Simulation summary

formula; case; functional; remark; result
Cu impurity at the Σ5 (210)[001] symmetric tilt grain boundary in face-centered cubic Al; most favorable segregation site, 1 solute per 0.89 nm²; DFT-r2SCAN; -; "distance from the Cu solute to the nearest Al atom 2.43 angstrom; Voronoi polyhedral volume of the Cu solute atom 13.2 Å3"
Cu_Al substitutional defect at the Σ3 (112)[1-10] symmetric tilt GB in Al3Sc (L1_2); most favorable segregation site, 1 solute per 1.64 nm²; DFT-r2SCAN; -; "distance from the Cu solute to the nearest Al atom 2.57 angstrom; distance from the Cu solute to the nearest Sc atom 2.79 angstrom; Q_Bader(Cu solute) -1.18 e; Voronoi polyhedral volume of the Cu solute atom 15.4 Å3"
copper substituted for aluminum at the coincidence interface of Al3Sc(111) and oxygen-terminated alpha-quartz SiO2(0001); site of lowest segregation energy, one solute atom per 0.87 nm², near-coincidence match of 3:4 surface cells, in-plane rotation 30°, misfit accommodated by straining SiO2 1.7% and 1.7%; DFT-r2SCAN; "an idealized interface, with no sites tried inside the SiO2; the partner has distorted; a lower structure may exist"; "distance from the Cu solute to the nearest Al atom 2.33 angstrom; Q_Bader(Cu solute) -2.87 e; Voronoi polyhedral volume of the Cu solute atom 16.1 Å3"